{"compound": "HgSn₂PbTe₄", "space_group": "No. 10", "system": "neutral tellurium antisite on the tin site (site 1 of 2), 32-atom cell", "method": "HSE06 hybrid DFT", "DOS near EF (about ±0.4 eV) [states/eV per atom]": 0.257}
{"compound": "Mo₆NbTa₅", "space_group": "No. 71", "system": "neutral boron interstitial defect, 24-atom cell", "method": "r2SCAN+SOC", "DOS near EF (about ±0.4 eV) [states/eV per atom]": 0.622}
{"compound": "ordered Sn₀.₂Ge₀.₈", "space_group": "No. 8", "system": "aluminum-on-tin substitution (site 1 of 2), 1 in 6", "method": "r2SCAN+D3(BJ)", "DOS near EF (about ±0.4 eV) [states/eV per atom]": 0.136}
{"compound": "Mo₃W₅Ta", "space_group": "No. 2", "method": "r2SCAN meta-GGA", "DOS near EF (about ±0.4 eV) [states/eV per atom]": 0.414}
{"compound": "In₃Ni₂", "space_group": "No. 164", "system": "iridium-on-indium substitution (6-fold site), 1 in 18", "method": "LDA (VWN)", "DOS near EF (about ±0.4 eV) [states/eV per atom]": 0.496}
{"compound": "NiCoSi", "space_group": "No. 62", "system": "chromium-on-silicon substitution, 1 in 8", "method": "HSE06 hybrid DFT", "remark": "doubtful: the average over energy may be far from the value at the Fermi level itself, and can even change the other way", "DOS near EF (about ±0.4 eV) [states/eV per atom]": 0.472}
{"compound": "Pt₃Ge₂Si₂", "space_group": "No. 2", "system": "antimony-on-germanium substitution, 1 in 10", "method": "DFT (PBEsol)", "DOS near EF (about ±0.4 eV) [states/eV per atom]": 0.300}
{"compound": "ordered TaW₂.₅Mo₀.₅N₄", "space_group": "No. 1", "method": "HSE06 hybrid DFT", "DOS near EF (about ±0.4 eV) [states/eV per atom]": 0.336}
{"compound": "Hf3ZrS7Te", "space_group": "Pm", "system": "neutral Zr-on-Hf antisite (next to 4 S), 24-atom cell", "method": "r2SCAN+D3(BJ)", "remark": "doubtful: the average over energy may be far from the value at the Fermi level itself, and can even change the other way", "DOS near EF (about ±0.4 eV) [states/eV per atom]": 0.127}
{"compound": "Ga₉ZnMg₂", "space_group": "No. 123", "system": "neutral magnesium self-interstitial, 24-atom cell", "method": "HSE06 hybrid DFT", "DOS near EF (about ±0.4 eV) [states/eV per atom]": 0.267}
{"compound": "Mg2Pt6B", "space_group": "Fm-3m", "system": "neutral Mg-on-Pt antisite, 36-atom cell", "method": "AM05", "DOS near EF (about ±0.4 eV) [states/eV per atom]": 0.343}
{"compound": "Sn₆AuNi₃", "space_group": "No. 12", "method": "r2SCAN meta-GGA", "DOS near EF (about ±0.4 eV) [states/eV per atom]": 0.354}
{"compound": "Pt₃NiSi₄", "space_group": "No. 6", "method": "DFT (PBEsol)", "DOS near EF (about ±0.4 eV) [states/eV per atom]": 0.270, "modulus of rigidity (Hill average) [GPa]": 81.46, "E_Hill [GPa]": 214.4, "highest phonon frequency at q = 0 for the cell used in the calculation [cm^-1]": 440.8, "enthalpy of mixing ΔH_mix from the Pnma end members NiSi and PtSi [meV atom⁻¹]": -0.194, "isotropic Poisson ratio (VRH)": 0.316}
{"compound": "CuCo₆Ti₅", "space_group": "No. 12", "system": "neutral cobalt vacancy (14-fold site), 24-atom cell", "method": "HSE06 hybrid DFT", "DOS near EF (about ±0.4 eV) [states/eV per atom]": 0.373}
{"compound": "Sc4ZrAg3", "space_group": "P4/mmm", "system": "Au substituting for Ag (14-fold site), 1 in 12", "method": "r2SCAN+SOC", "DOS near EF (about ±0.4 eV) [states/eV per atom]": 0.982}
{"compound": "Au6Cu7", "space_group": "R-3m", "method": "DFT (PBEsol)", "DOS near EF (about ±0.4 eV) [states/eV per atom]": 0.319, "modulus of rigidity (Hill average) [GPa]": 28.75, "E_Hill [GPa]": 81.52, "elastic stiffness coefficient c11 [GPa]": 201.0, "elastic stiffness coefficient c12 [GPa]": 148.0, "elastic stiffness coefficient c13 [GPa]": 129.1}